| compound | symmetry | method | remark | result |
|---|---|---|---|---|
| Ni6InSn | P-6m2 | MACE-MPA-0 (machine-learned potential) | - | lowest optical phonon at the zone centre (negative if imaginary) 88.43 cm⁻¹ |
| molybdenum chloride (MoCl3) | No. 167 | DFT-r2SCAN | not the ground state | lowest optical phonon at the zone centre (negative if imaginary) 107.1 cm⁻¹ |
| ZnIn2GeO6 | R3 | DFT-PBEsol | - | lowest optical phonon at the zone centre (negative if imaginary) 103.7 cm⁻¹; mean electronic relative permittivity 4.876; long-wavelength refractive index (mean over directions) 2.208; birefringence (extraordinary less ordinary index) -0.057 |
| TiCdTeO6 | No. 149 | DFT-r2SCAN | - | lowest optical phonon at the zone centre (negative if imaginary) 89.51 cm⁻¹ |